With PET-MAD-S 1.6 (machine-learned potential), we obtain for B3AlP2As2 in Cm a volume of 14.6 Å³ per atom.